Calculated properties

[r2SCAN + transition-state theory] (H2)_i in a-InGaZnO4 (270 K/ps quench), mean of void-adjacent sites (remark: a learned potential made the glass; not checked against measurements): log10 of the lowest-barrier hop's rate per second (charge 0, from H2 to one H on metal and a hydroxyl, at 100 °C) = 6.6, log10 of the lowest-barrier hop's rate per second (charge 0, from H2 to one H on metal and a hydroxyl, at 250 °C) = 8.1, log10 of the lowest-barrier hop's rate per second (charge 0, from H2 to one H on metal and a hydroxyl, at 400 °C) = 8.9